Calculated properties

Calculations on RbAgF₂ (rubidium silver fluoride) (R-3m) with MVS yield a harmonic mean of the directional hole effective masses of 4.448 mₑ.
Calculations on Sr₄Po₃S (Pm-3m) with DFT-r2SCAN yield a harmonic mean of the directional hole effective masses of 0.328 mₑ, a G_Hill of 22.10 GPa, a Young's modulus E in the Hill approximation of 54.55 GPa, a max. Γ phonon freq. (computed cell) of 135.6 cm-1, a Poisson's ratio (Voigt–Reuss–Hill average) of 0.234 and an aggregate compressional wave velocity VP of 3.370 km/s.
With r²SCAN+rVV10, we obtain for a 2D form of Mg₂Ga₂S₂Se₃ (P-3m1) (2 layers) a harmonic mean of the directional hole effective masses of 0.397 mₑ.
With PBEsol+D3, we obtain for AgInS₂O₈ (C2/m) (remark: doubtful) a harmonic mean of the directional hole effective masses of 4.099 mₑ.
Calculations on a 2D form of Re₂SSeTe₂ (P-1) (3 layers) with rVV10 yield a harmonic mean of the directional hole effective masses of 2.280 mₑ.
Calculations on OsGe (P213) with DFT-r2SCAN yield a harmonic mean of the directional hole effective masses of 0.824 mₑ and a median energy of optical transitions of 2.827 eV.
With DFT-PBEsol, we obtain for Cd₂As₂O₇ (cadmium pyroarsenate) (P-1) a harmonic mean of the directional hole effective masses of 1.741 mₑ.
Calculations on a 2D form of HgPF₆Br (P1) (2 layers) with r²SCAN+D3(BJ) (remark: doubtful) yield a harmonic mean of the directional hole effective masses of 5.064 mₑ.
Calculations on Cu₂SnCl₆ (copper tin chloride) (R3) with TASK (remark: doubtful) yield a harmonic mean of the directional hole effective masses of 4.201 mₑ.
Calculations on InAl₄As₂Sb₃ (Cm) with DFT-PBEsol yield a harmonic mean of the directional hole effective masses of 0.159 mₑ, a G_Hill of 30.09 GPa, a Young's modulus E in the Hill approximation of 76.78 GPa, a Poisson's ratio (Voigt–Reuss–Hill average) of 0.276 and an empirically estimated Vickers hardness of 4.544 GPa.
With HSE06+D3(BJ), we obtain for Se₃S (P1) a harmonic mean of the directional hole effective masses of 0.781 mₑ.
With r²SCAN+rVV10, we obtain for Ca4ZnO5 (I4) (remark: doubtful) a harmonic mean of the directional hole effective masses of 2.353 mₑ.
With r²SCAN+rVV10, we obtain for Ta₂VO₆ (tantalum vanadium oxide) (C2/m) (remark: doubtful) a harmonic mean of the directional hole effective masses of 6.301 mₑ.
Calculations on B₆P (boron subphosphide) (R-3m) with DFT-r2SCAN (remark: doubtful) yield a harmonic mean of the directional hole effective masses of 0.661 mₑ.
With DFT-PBEsol, we obtain for LiZnCdGaSe4 (I-4) a harmonic mean of the directional hole effective masses of 0.376 mₑ, a G_Hill of 19.02 GPa, a Young's modulus E in the Hill approximation of 50.42 GPa, a max. Γ phonon freq. (computed cell) of 346.7 cm-1, an excess enthalpy over a mechanical mixture of I-42m LiZn₂GaSe₄ and I-42m LiCd₂GaSe₄ of -0.972 meV atom⁻¹ and a Poisson's ratio (Voigt–Reuss–Hill average) of 0.325.
Calculations on K₄NaAt₅ (R-3m) with DFT-PBEsol yield a harmonic mean of the directional hole effective masses of 0.829 mₑ, a G_Hill of 5.63 GPa, a Young's modulus E in the Hill approximation of 14.58 GPa, an elastic tensor component C11 of 18.52 GPa and an elastic tensor component C12 of 6.97 GPa.